Q: What does r2SCAN+rVV10 give for Cd(NH3)2I2 [Imma]?
A: The net magnetization is 0.00 μB/atom.

Q: What does r2SCAN give for Hf2Ga3Sb [Cmcm]?
A: The net magnetization is 0.00 μB/atom.

Q: What does r2SCAN+rVV10 give for NiAs-type magnesium selenide?
A: The net magnetization is 0.00 μB/atom.

Q: What does vdW-DF-cx give for NbTe2I2 [C2/m]?
A: The net magnetization is 0.00 μB/atom.

Task: estimate the PBE result for Pt2Ag [Fd-3m].
Answer: net magnetization 0.00 μB/atom

Q: What does r2SCAN+rVV10 give for TbScBr2Cl4 [P42nm] (remark: 4f moments left out)?
A: The net magnetization is 0.00 μB/atom.

Task: estimate the r2SCAN result for Ba2ZrTiO6 [Fm-3m].
Answer: net magnetization 0.00 μB/atom

Q: What does r2SCAN give for MnOs [Pm-3m]?
A: The net magnetization is 1.51 μB/atom.

Q: What does r2SCAN give for Cs3YAs2O6 [P-3m1]?
A: The net magnetization is 0.00 μB/atom.

Q: What does r2SCAN give for Am2O2(CN2) [P-3m1]?
A: The net magnetization is 0.00 μB/atom.

Task: estimate the r2SCAN result for ScRuH [Pmma].
Answer: net magnetization 0.00 μB/atom

Q: What does PBE give for KNi4Se2 [Cmmm]?
A: The net magnetization is 0.00 μB/atom.